DFT results

## MgLi2SiS4 [Aem2]
PBEsol results
Γ-point frequency of the computational cell's topmost phonon branch: 607.6 cm-1
relative energy E_rel (reference: I-42m ordering): 150.4 meV/atom

## TiCoPtAl [I-4m2]
PBEsol+DMFT results
maximum dynamically screened moment of a d shell in the paramagnetic state: 0.279 μ_B
maximum equal-time d-shell moment: 1.579 μ_B
quasiparticle mass enhancement 1/Z: 1.353

## Co₄PdNi [Cm]
PBEsol results
ΔEf: 0.1 eV atom⁻¹

## ordered Ga₀.₂Al₀.₈N [I4/m]
PET-MAD-S 1.6 (machine-learned potential) results
remark: without LO-TO splitting
highest-frequency Γ mode without LO–TO splitting: 675 cm-1